Computed values

Crystal  Space group  Theory  Result
Zr3BiF15  P-1, #2  r2SCAN meta-GGA  mean Bader charge (Bi) 2.38 e; mean Bader charge (Zr) 2.92 e; mean Bader charge (F) -0.74 e
Cs3Au2O4  C2  r2SCAN meta-GGA  mean Bader charge (Cs) 0.84 e; mean Bader charge (Au) 0.81 e; mean Bader charge (O) -1.03 e
ZrFe2Ba3O8  P-3m1, #164  r2SCAN+U  mean Bader charge (Ba) 1.58 e; mean Bader charge (Fe) 1.74 e; mean Bader charge (Zr) 2.63 e; mean Bader charge (O) -1.36 e
C16H18N4O2  P-1, #2  r2SCAN+rVV10  mean Bader charge (C) 0.37 e; mean Bader charge (H) 0.10 e; mean Bader charge (O) -1.25 e; mean Bader charge (N) -1.30 e
Mn3B  I-4  r2SCAN meta-GGA  mean Bader charge (Mn) 0.35 e; mean Bader charge (B) -1.06 e
Na5KH6  C2/m, #12  r2SCAN meta-GGA  mean Bader charge (K) 0.74 e; mean Bader charge (Na) 0.83 e; mean Bader charge (H) -0.82 e
Cr2YSi2C  P4/mmm, #123  r2SCAN meta-GGA  mean Bader charge (Y) 1.73 e; mean Bader charge (Cr) 0.73 e; mean Bader charge (Si) -0.85 e; mean Bader charge (C) -1.49 e
In3Ir2MgCa2  Cm, #8  r2SCAN meta-GGA  mean Bader charge (Ca) 1.38 e; mean Bader charge (Mg) 1.42 e; mean Bader charge (Ir) -2.02 e; mean Bader charge (In) -0.05 e
Mo2SbSe2  P21/m, #11  r2SCAN meta-GGA  mean Bader charge (Mo) 0.77 e; mean Bader charge (Sb) -0.37 e; mean Bader charge (Se) -0.59 e
Mo2Ta5  P-1, #2  r2SCAN meta-GGA  mean Bader charge (Ta) 0.17 e; mean Bader charge (Mo) -0.42 e
K2ScUSe4  P2/m  r2SCAN+rVV10  mean Bader charge (K) 0.79 e; mean Bader charge (Sc) 1.81 e; mean Bader charge (U) 1.84 e; mean Bader charge (Se) -1.31 e
BiAgRbCl6  C2, #5  r2SCAN+rVV10  mean Bader charge (Rb) 0.88 e; mean Bader charge (Ag) 0.87 e; mean Bader charge (Bi) 1.76 e; mean Bader charge (Cl) -0.58 e
InCr2Te4  Fd-3m  r2SCAN+rVV10  mean Bader charge (In) 0.74 e; mean Bader charge (Cr) 1.00 e; mean Bader charge (Te) -0.69 e
PbCs2ICl3  I4mm, #107  r2SCAN+rVV10  mean Bader charge (Cs) 0.87 e; mean Bader charge (Pb) 1.26 e; mean Bader charge (I) -0.73 e; mean Bader charge (Cl) -0.75 e
ZrScBa2S6  P21/c, #14  r2SCAN+rVV10  mean Bader charge (Ba) 1.54 e; mean Bader charge (Sc) 1.86 e; mean Bader charge (Zr) 2.21 e; mean Bader charge (S) -1.19 e
Al3Cu12Ge  P4/mmm, #123  r2SCAN meta-GGA  mean Bader charge (Cu) -0.39 e; mean Bader charge (Al) 1.61 e; mean Bader charge (Ge) -0.13 e
RbAgCoBr4  P21/m  r2SCAN+U+rVV10  mean Bader charge (Rb) 0.86 e; mean Bader charge (Ag) 0.52 e; mean Bader charge (Co) 1.06 e; mean Bader charge (Br) -0.61 e
VTiCAs  P-3m1, #164  r2SCAN meta-GGA  mean Bader charge (Ti) 1.58 e; mean Bader charge (V) 1.36 e; mean Bader charge (C) -1.89 e; mean Bader charge (As) -1.06 e
ZnRh8  I4/mmm, #139  r2SCAN meta-GGA  mean Bader charge (Rh) -0.06 e; mean Bader charge (Zn) 0.49 e
C10H15Cl2N3Zn  P-1, #2  r2SCAN+rVV10  mean Bader charge (N) -1.26 e; mean Bader charge (H) 0.08 e; mean Bader charge (Zn) 1.22 e; mean Bader charge (C) 0.28 e; mean Bader charge (Cl) -0.71 e
PuTbPBr2  P3m1, #156  r2SCAN+rVV10  mean Bader charge (Tb) 1.75 e; mean Bader charge (Pu) 1.52 e; mean Bader charge (P) -1.84 e; mean Bader charge (Br) -0.71 e
YAu6Zn6  Immm  r2SCAN meta-GGA  mean Bader charge (Y) 1.87 e; mean Bader charge (Au) -0.71 e; mean Bader charge (Zn) 0.40 e
Al2Ga3Y2  Cmcm, #63  r2SCAN meta-GGA  mean Bader charge (Y) 1.56 e; mean Bader charge (Ga) -1.53 e; mean Bader charge (Al) 0.74 e
RhIn6Ge2  P-62m  r2SCAN meta-GGA  mean Bader charge (Rh) -1.02 e; mean Bader charge (In) 0.39 e; mean Bader charge (Ge) -0.65 e
Sc5Rh2Al4  Pbam  r2SCAN meta-GGA  mean Bader charge (Sc) 1.43 e; mean Bader charge (Rh) -2.23 e; mean Bader charge (Al) -0.68 e
InPtPdLa  P-6m2, #187  r2SCAN meta-GGA  mean Bader charge (La) 1.59 e; mean Bader charge (Pd) -0.78 e; mean Bader charge (Pt) -1.24 e; mean Bader charge (In) 0.43 e
PuBaK2F8  I-4m2, #119  r2SCAN+U  mean Bader charge (K) 0.90 e; mean Bader charge (Ba) 1.73 e; mean Bader charge (Pu) 2.79 e; mean Bader charge (F) -0.79 e
Ag2AsPS4  P1  r2SCAN+rVV10  mean Bader charge (Ag) 0.41 e; mean Bader charge (As) 0.86 e; mean Bader charge (P) 0.88 e; mean Bader charge (S) -0.64 e
Ti2Nb2Rh  I4/mmm  r2SCAN meta-GGA  mean Bader charge (Ti) 1.12 e; mean Bader charge (Nb) -0.33 e; mean Bader charge (Rh) -1.59 e
RhCuRbCl6  C2, #5  r2SCAN+U+rVV10  mean Bader charge (Rb) 0.89 e; mean Bader charge (Cu) 1.03 e; mean Bader charge (Rh) 1.04 e; mean Bader charge (Cl) -0.49 e
Bi2NdRb3S6  C2/m, #12  r2SCAN+rVV10  mean Bader charge (Rb) 0.80 e; mean Bader charge (Nd) 1.96 e; mean Bader charge (Bi) 1.38 e; mean Bader charge (S) -1.19 e
InFe3Ge2  P6/mmm, #191  r2SCAN meta-GGA  mean Bader charge (Fe) 0.08 e; mean Bader charge (In) 0.26 e; mean Bader charge (Ge) -0.25 e